Rh12CoNi3 [P4/mmm, No. 123] | LDA (VWN) | near-Fermi-level density of states (DOS, window half-width ≈ 0.4 eV): 1.550 states/eV per atom | degree of spin polarisation around E_F: -0.94 % | largest on-site spin moment: 1.777 μ_B
SrRh2Sn2 [I4/mmm, No. 139] | PBEsol | formation energy: -0.6 eV per atom
Zr2TiGeO8 [Cmmm, No. 65], P_O center (next to 1 Ge and 2 Zr), sublattice concentration 1/32 | PBEsol | total magnetic moment per cell: 1 μ_B | largest on-site spin moment: 0.381 μ_B
Bi5SbS4Te5 [P3m1, No. 156], N_S center (site 1 of 4), sublattice concentration 1/12 | r²SCAN+D3(BJ) | calculated largest eigenvalue gap in the neighborhood of the Fermi level: 0.899 eV | calculated occupied-unoccupied gap: 0.000 eV
CsTe [Pbam, No. 55], Ba_Cs center, 6.25% Ba-doped | r²SCAN | unit-cell parameter a: 6.197 Å | b lattice parameter: 11.75 Å | lattice constant c: 4.988 Å | average nearest-neighbor distance at the 11-coordinate dopant site: 3.917 Å | relative variation of the volume per atom: -1.205 %
Zr5Rh2Pt [Fmmm, No. 69], V_Rh^{0} center, 32-atom supercell, referenced to the pure elements | PET-OMat-S (machine-learned potential) | energy of formation: 2.1 eV
Cr2GaC MAX phase [P63/mmc], Ag substituting for Ga, 1 in 8 | vdW-DF3-opt1 | near-Fermi-level density of states (DOS, window half-width ≈ 0.4 eV): 0.866 states/eV per atom
SO3 [P21/c, No. 14], Nb_S center, sublattice concentration 1/8 | r²SCAN+rVV10 | substitution energy E_sub: -3.2 eV
TiHfCN (110) [P4/mmm, No. 123], 8.8 Å thick | r²SCAN | avg. NN distance r_NN: 2.135 Å | slab thickness between the outermost nuclei: 6.719 Å | shortest interatomic distance: 2.026 Å
Ga2Al3BAs6 [Pm], Si substituting for Ga (site 2 of 2), 1 in 4 | PBEsol (remark: doubtful) | substitution energy E_sub: 1.1 eV
Zr4RuPd [P4/mmm, No. 123], V_Zr^{0} center (13-fold site), 24-atom supercell, referenced to the pure elements | rVV10 (remark: doubtful: it includes the strain energy of another functional's geometry) | energy of formation: 3.6 eV
TaMoN [R3m, No. 160] | BEEF-vdW | near-Fermi-level density of states (DOS, window half-width ≈ 0.2 eV): 0.620 states/eV per atom | average band velocity magnitude at E_F: 3.579 10⁵ m/s
YScCS [P63mc, No. 186], Si_C center, sublattice concentration 1/8 | MS1 (remark: doubtful: it includes the strain energy of another functional's geometry) | substitution energy E_sub: 1.5 eV
Pd4Cu (110) [I4/mmm, No. 139], 7.7 Å thick | r²SCAN | vacuum work function: 5.0 eV
Pb4SnSeTe4 (110) [I4mm, No. 107], 12.7 Å thick | HSE06 | calculated E_g (direct): 1.106 eV
CoPt [P4/nmm], (110) surface, 7.6 Å film | r²SCAN | near-Fermi-level density of states (DOS, window half-width ≈ 0.2 eV): 0.923 states/eV per atom | degree of spin polarisation around E_F: -53.64 % | largest on-site spin moment: 2.196 μ_B